DFT results

At the hybrid DFT (HSE06) level, CaCu2GeS4 (#121) shows a volume of 20.8 Å³ per atom.

According to N12, LaSi4C4 (#187) has a formation energy of 0.22 eV per atom.

According to vdW-DF-C09, Au3InSn2 (P4mm) (on the lattice of Co3InSn2) has a computed band gap of 0.00 eV.

At the DFT-PBEsol level, Na3Ag3As2 (#166) shows a volume of 22.6 Å³ per atom.